First-principles data

In0.6875Al0.3125As0.6875Sb0.3125/Al0.875Ga0.125As0.1875Sb0.8125 heterostructure, strained to InAs (001) / HSE06+SOC / electron barrier from the first layer into the second: 0.829 eV / hole barrier from the first layer into the second: -0.023 eV / computed first layer's gap: 0.635 eV / computed second layer's gap: 1.441 eV
CdTe0.4375S0.5625/CdTe0.1875Se0.8125 heterostructure, strained to GaSb (110) / HSE06+SOC / electron barrier from the first layer into the second: -0.143 eV / hole barrier from the first layer into the second: 0.028 eV / computed first layer's gap: 1.317 eV / computed second layer's gap: 1.202 eV